DFT results

compound & case & method & remark & energy change on moving the solute from a substitutional site in bulk Cu to the most stable segregation site [eV] \\
\hline
Ge solute at the Σ5(210)[001] STGB in fcc Cu & one solute atom per 0.86 nm² & RPBE & the same calculation in r2SCAN missed its lab check & -0.35 \\